baddeleyite-type HfO2, Cu–S defect pair (Cu_i–S_O), defect charge +1, O site with CN = 3, host d(O–Hf) = 2.04–2.14 Å by r2SCAN (remark: such values missed their lab check, which had only other elements; the frozen core may make Hf's shifts 10 to 20% too large) -> initial-state Hf 4f core-level binding energy shift relative to the pristine crystal for an atom 2.3 Å from the defect center 0.14 eV, initial-state Hf 4f core-level binding energy shift relative to the pristine crystal for an atom 2.4 Å from the defect center 0.13 eV, initial-state Hf 4f core-level binding energy shift relative to the pristine crystal for an atom 2.5 Å from the defect center 0.41 eV, initial-state Hf 4f core-level binding energy shift relative to the pristine crystal for an atom 3.6 Å from the defect center 0.20 eV, initial-state Hf 4f core-level binding energy shift relative to the pristine crystal for an atom 4.0 Å from the defect center 0.32 eV